Computed values

## Mo [Im-3m], cleavage through a sheet of Cu on Mo sites in the (100) plane, 2.52 Cu per nm² or 1 per 4 primitive cells of the plane, neutral cell, cut between atomic planes 1.58 Å apart
PBEsol on rescaled r²SCAN geometries results
remark: not checked against measurements; may be of another magnetic state
relaxed cleavage energy (sum over both faces): 6.28 J m-2

## Cu [Fm-3m], cleavage through a sheet of Si on Cu sites in the (100) plane, silicon sheet concentration 3.92/nm², equivalent to 1 in every 4 primitive planar cells, neutral supercell, split at an interlayer distance of 1.79 Å
r²SCAN+rVV10 on r²SCAN geometries results
remark: not checked against measurements
relaxed cleavage energy (sum over both faces): 3.86 J m-2

## Ru [P6_3/mmc], cleavage through a sheet of Mn on Ru sites in the (0001) plane, manganese sheet concentration 3.95/nm², equivalent to 1 in every 4 primitive planar cells, neutral supercell, split at an interlayer distance of 2.13 Å
r²SCAN+rVV10 on r²SCAN geometries results
remark: not checked against measurements; r2SCAN probably overstates the clean faces' magnetism
relaxed cleavage energy (sum over both faces): 6.16 J m-2

## B2 Zr1 [P6/mmm], cleavage on the (10-11) plane, AlB2 prototype, cleavage between planes spaced 1.45 Å, both surfaces ending in B
PBEsol on rescaled r²SCAN geometries results
remark: not checked against measurements
relaxed cleavage energy (sum over both faces, 1×1 cell): 6.36 J m-2
rigid W_sep (both faces together, unrelaxed): 6.78 J m-2
critical stress σc for rigid cleavage, estimated at the r²SCAN peak-stress opening: 50.4 GPa